{"formula": "hexagonal NbMoSe4", "sg": "No. 187", "case": "Se-site Bi (Bi_{Se}) (next to 3 Mo), doped with 6.25% bismuth", "xc": "WC", "remark": "doubtful", "N(E) within ~0.4 eV of E_F [states/eV per atom]": 0.517}
{"formula": "tetragonal TlGaTe2", "sg": "No. 140", "xc": "PBE", "G_Hill [GPa]": 11.64, "VRH Young's modulus [GPa]": 29.53, "elastic stiffness coefficient c11 [GPa]": 31.04, "elastic stiffness coefficient c12 [GPa]": 15.34, "elastic stiffness coefficient c13 [GPa]": 11.31, "elastic stiffness coefficient c33 [GPa]": 57.52}
{"formula": "LaAgO2", "sg": "R-3m", "case": "neutral Ag-on-La antisite, 28-atom cell, from the pure elements", "xc": "PBE", "defect formation energy [eV]": 9.59}
{"formula": "monoclinic In3AsSb2", "sg": "No. 8", "case": "Sb-site Te (Te_{Sb}), (001)-oriented, in-plane biaxial strain of +2.25%, 1 of 10 sites doped", "xc": "PBEsol", "remark": "doubtful", "substitution energy [eV]": -0.32}
{"formula": "rhombohedral NaBiTe2", "sg": "No. 160", "case": "(11-20) surface plane, 5.2 Å thick layer", "xc": "PBEsol", "CBM depth below vacuum [eV]": 4.26}
{"formula": "orthorhombic TiSiO4", "sg": "No. 65", "case": "Ti-site Nb (Nb_{Ti}), site fraction 1/4", "xc": "PBE", "substitution energy [eV]": 1.28}
{"formula": "α-quartz SiO2", "sg": "P3221", "case": "(0001) surface, 11.0 Å film", "xc": "PET-MAD-S 1.6 (machine-learned potential)", "E_surf [J/m2]": 2.53, "measured": "SiO2 (quartz, P3121): mean surface energy = 0.78 J/m² (powder)"}
{"formula": "trigonal InGa3As2Sb2", "sg": "No. 156", "case": "Ga-site Be (Be_{Ga}) (site 3 of 3), (0001)-oriented, in-plane biaxial strain of +1.6%, 1 of 12 sites doped", "xc": "MACE-MPA-0+D3(BJ) (machine-learned potential)", "substitution energy [eV]": 0.98}
{"formula": "trigonal ZrTiS3Se", "sg": "No. 156", "xc": "LDA", "calculated occupied-unoccupied gap [eV]": 0.000}
{"formula": "hexagonal NbC", "sg": "No. 194", "case": "(11-20) surface plane, 7.8 Å thick layer", "xc": "PET-OMAD-S (machine-learned potential)", "E_surf [J/m2]": 3.12, "measured": "NbC (Fm-3m): mean surface energy = 2.35 J/m²"}
{"formula": "tetragonal MoCu2Al", "sg": "No. 123", "case": "(1 1 0) surface plane, 3.9 Å thick layer", "xc": "LDA", "WF [eV]": 4.58}
{"formula": "Nb4SiTe4", "sg": "Pbam", "case": "sheet, 1 layer", "xc": "PBE+D3(BJ)", "cleaving energy [J/m2]": 0.50}
{"formula": "rhombohedral Sc2In2AlN5", "sg": "No. 160", "case": "Al-site Co (Co_{Al}), site fraction 1/4", "xc": "MACE-MPA-0 (machine-learned potential)", "substitution energy [eV]": 3.53}
{"formula": "monoclinic In5GaSe6", "sg": "No. 8", "case": "sheet, layer count 1", "xc": "HSE06@PBE", "calculated VBM–CBM gap [eV]": 2.26}
{"formula": "monoclinic Pt5AgCu3Al3", "sg": "No. 10", "case": "neutral Cu on the Al site (Cu_{Al}) (next to 4 Cu and 8 Pt), 24-atom cell, μ_i = μ_i(pure element)", "xc": "PET-MAD-S 1.6 (machine-learned potential)", "defect formation energy [eV]": 1.71}
{"formula": "tetragonal IrO2", "sg": "No. 136", "case": "neutral missing Ir atom (v_{Ir}), O-rich limit, 24-atom supercell", "xc": "optB88-vdW", "defect formation energy [eV]": -0.16}